According to DFT (r2SCAN), the (104) surface of GaGe2Si2As (P212121) has a surface formation energy of 1.00 J m⁻². According to DFT (r2SCAN), a (011) slab of cesium iridium tantalum oxide (CsIrTaO6) (Imma) (remark: may be polar) has a surface formation energy of 0.82 J m⁻². At the DFT (r2SCAN) level, a (110) slab of HgGaAlSiAs4 (I-4) (remark: may be polar) shows a surface formation energy of 0.66 J m⁻². According to r2SCAN+rVV10, a (110) slab of cesium indium chloride (Cs3In5Cl12) (Im-3m) (remark: perhaps lowered by a distortion) has a surface formation energy of 0.14 J m⁻². According to DFT (r2SCAN), the (031) surface of Ti2NbPt3Al2Ge (Imm2) has a surface formation energy of 1.73 J m⁻². According to r2SCAN+rVV10, a (0001) slab of thallium lanthanum iodide (TlLa2I2) (P-3m1) has a surface formation energy of 0.10 J m⁻². According to DFT (r2SCAN), a (100) slab of strontium hafnate (SrHfO3) (Pnma) has a surface formation energy of 1.45 J m⁻². According to r2SCAN+rVV10, a (120) slab of Sb4TeSe5 (P21) (remark: perhaps lowered by a distortion) has a surface formation energy of 0.41 J m⁻².